Compound & Symmetry & Case & Functional & Remark & Result \\
\hline
LiFeS2 & C2/m & ε_biax = -1.5% in the (001) plane & DFT (PBEsol) & doubtful & electronic DOS in a window of about ±0.4 eV centered on the Fermi energy 0.735 states/eV per atom \\
ilmenite-type ZnGeO3 & R-3 & - & DFT (PBE) & - & m_e* 0.21 mₑ \\